{"compound": "Ag3Cu2NiSn2", "space_group": "R3m, No. 160", "system": "at p = 8 GPa", "method": "r2SCAN", "volume change [%]": -6.070}
{"compound": "MoZrTi2O8", "space_group": "P422, No. 89", "system": "at p = 1.5 GPa", "method": "r2SCAN", "volume change [%]": -0.631}
{"compound": "Cu3Se2", "space_group": "R32, No. 155", "system": "at p = 8 GPa", "method": "r2SCAN", "volume change [%]": -8.035}
{"compound": "Sc3RhCo2", "space_group": "I4/mmm, No. 139", "system": "at p = 3 GPa", "method": "r2SCAN", "volume change [%]": -2.495}
{"compound": "CaGe2O5", "space_group": "P-1", "system": "at 3 GPa", "method": "HSE06", "volume change [%]": -2.394}
{"compound": "Y2FeO4", "space_group": "I4/mmm, No. 139", "system": "at p = 4 GPa", "method": "r2SCAN", "volume change [%]": -2.178}
{"compound": "MoPt4Ni3", "space_group": "I4/mmm, No. 139", "system": "at p = 1.5 GPa", "method": "r2SCAN", "volume change [%]": -0.572}
{"compound": "C3H9In", "space_group": "P42/n, No. 86", "system": "at p = 3 GPa", "method": "rVV10", "volume change [%]": -15.05}